Calculated properties

## ZrNbSi2Sb2 (space group P4mm)
HSE06 results
computed E_gap: 0.00 eV